Formula; Symmetry; Case; Functional; Remark; Defect formation energy [eV]
trigonal Y3AgIn5; #157; neutral In on the Y site (InY), vs. pure elements, 27 atoms/cell; PBEsol; -; 1.96
rhombohedral PtCu3Al; #160; neutral Pt vacancy (VPt), vs. pure elements, 35 atoms/cell; HSE06; doubtful: it includes the strain energy of another functional's geometry; 1.76